Computed values

DFT (r2SCAN) gives wurtzite InAs (P63mc) (-1% uniaxial strain along [11-20]) an energy relative to the unstrained cell of 0.704 meV/atom and a uniaxial stress, positive in tension of -0.797 GPa.
DFT-PBEsol predicts that orthorhombic cesium lithium copper bromide (CsLiCu2Br4) (I222, No. 23) (ε_[100] = -1%, uniaxial) has an energy relative to the unstrained cell of 0.132 meV/atom and a uniaxial stress, positive in tension of -0.135 GPa.
MACE-MPA-0 (machine-learned potential) predicts that tetragonal MgCu2GeTe4 (I-42m, No. 121) (+4.5% (001) biaxial strain, out-of-plane dimension fixed) has an energy relative to the unstrained cell of 32.69 meV/atom and a mean in-plane stress, positive in tension of 3.608 GPa.
DFT (r2SCAN) predicts that NaCl-type CsF (ε_[001] = +0.8%, uniaxial) has an energy relative to the unstrained cell of 0.128 meV/atom and a uniaxial stress, positive in tension of 0.356 GPa.
MACE-MPA-0 (machine-learned potential) predicts that cubic Nb-Rh compound Nb3Rh (Pm-3n, No. 223) (biaxial ε∥ = -1%, (111) plane) has an energy relative to the unstrained cell of 2.932 meV/atom and a mean in-plane stress, positive in tension of -2.718 GPa.
r²SCAN+D3(BJ) gives trigonal BiTeF (P3m1, No. 156) (ε_[11-20] = -0.8%, uniaxial) an energy relative to the unstrained cell of 0.343 meV/atom and a uniaxial stress, positive in tension of -0.548 GPa.
PET-OMAD-S (machine-learned potential) gives triclinic Ge3Se4O2 (P1, No. 1) (+2.4% (010) biaxial strain, out-of-plane dimension fixed) an energy relative to the unstrained cell of 6.109 meV/atom and a mean in-plane stress, positive in tension of 1.708 GPa.
GFN1-xTB (tight binding) gives 3R-WSe2 (R3m) (+1% biaxial strain in the (0001) plane, other dimensions held) (remark: doubtful: it relaxed to a cell whose proportions differ from the given one's by over 8%) an energy relative to the unstrained cell of 2.387 meV/atom and a mean in-plane stress, positive in tension of 2.009 GPa.
DFT-PBEsol gives B4PAs2Sb (R3m) (+1% biaxial strain in the (11-20) plane) an energy relative to the unstrained cell of 2.951 meV/atom and a mean in-plane stress, positive in tension of 3.304 GPa.
SOGGA11 predicts that tetragonal B2NP (I-42d, No. 122) (biaxial ε∥ = -3.6%, (001) plane) has an energy relative to the unstrained cell of 40.69 meV/atom and a mean in-plane stress, positive in tension of -22.52 GPa.
PBEsol+D3(BJ) predicts that Li2HgSiSe2Te2 (Fmm2) (+3.6% shear strain between [010] and [100]) has an energy relative to the unstrained cell of 0.861 meV/atom and a shear stress of 0.301 GPa.
r²SCAN+rVV10 gives rhombohedral magnesium scandium tantalum oxide (Mg2ScTaO6) (R3, No. 146) (+1.5% (0001) biaxial strain, out-of-plane dimension fixed) an energy relative to the unstrained cell of 6.624 meV/atom and a mean in-plane stress, positive in tension of 6.292 GPa.
DFT (r2SCAN) gives Sr3Ga3Ge2SbO14 (P321) (+3% biaxial strain in the (0001) plane, other dimensions held) an energy relative to the unstrained cell of 16.30 meV/atom and a mean in-plane stress, positive in tension of 6.026 GPa.
DFT-PBEsol gives tetragonal barium strontium telluride (BaSrTe2) (P4/mmm, No. 123) (ε_[001] = -1%, uniaxial) an energy relative to the unstrained cell of 1.080 meV/atom and a uniaxial stress, positive in tension of -0.856 GPa.
EAM (force field) predicts that monoclinic Pt-Ag-Au compound Pt2AgAu (P2/m, No. 10) (biaxial ε∥ = +2%, (001) plane) has an energy relative to the unstrained cell of 9.290 meV/atom and a mean in-plane stress, positive in tension of 4.508 GPa.
DFT (LDA) gives trigonal Ga2NAs (P3m1, No. 156) (biaxial ε∥ = +0.5%, (11-20) plane) an energy relative to the unstrained cell of 0.255 meV/atom and a mean in-plane stress, positive in tension of 0.842 GPa.
DFT-PBEsol predicts that cubic Ba2LuPO6 (Fm-3m, No. 225) (biaxial ε∥ = +0.8%, (001) plane) has an energy relative to the unstrained cell of 1.564 meV/atom and a mean in-plane stress, positive in tension of 2.484 GPa.
SCAN gives NiAs-type BaO (P63/mmc, No. 194) (ε_[1-100] = +1.2%, uniaxial) an energy relative to the unstrained cell of 0.649 meV/atom and a uniaxial stress, positive in tension of 0.926 GPa.
DFT (r2SCAN) gives rhombohedral calcium bismuth tin oxide (CaBi2SnO6) (R3, No. 146) (ε_[11-20] = +1%, uniaxial) an energy relative to the unstrained cell of -2.265 meV/atom and a uniaxial stress, positive in tension of -1.087 GPa.
DFT-PBEsol predicts that orthorhombic Mg2CdSe2Te (Cmc21, No. 36) (ε_[100] = -1%, uniaxial) has an energy relative to the unstrained cell of 0.356 meV/atom and a uniaxial stress, positive in tension of -0.396 GPa.
MACE-MPA-0 (machine-learned potential) gives cubic beryllium zinc telluride (BeZn3Te4) (P-43m, No. 215) (+3% (001) biaxial strain, out-of-plane dimension fixed) an energy relative to the unstrained cell of 16.42 meV/atom and a mean in-plane stress, positive in tension of 2.924 GPa.
HISS gives Cu2SnS3 (Imm2) (+2% biaxial strain in the (001) plane, other dimensions held) an energy relative to the unstrained cell of 7.334 meV/atom and a mean in-plane stress, positive in tension of 2.812 GPa.
PET-OMat-S (machine-learned potential) predicts that monoclinic Na2LaScSeS3 (Pm, No. 6) (+2% (010) biaxial strain, out-of-plane dimension fixed) has an energy relative to the unstrained cell of 5.567 meV/atom and a mean in-plane stress, positive in tension of 1.788 GPa.
DFT-PBEsol gives monoclinic potassium silver thorium sulfide (K2Ag2ThS4) (C2/m, No. 12) (ε_[100] = +1.6%, uniaxial) an energy relative to the unstrained cell of 1.436 meV/atom and a uniaxial stress, positive in tension of 1.186 GPa.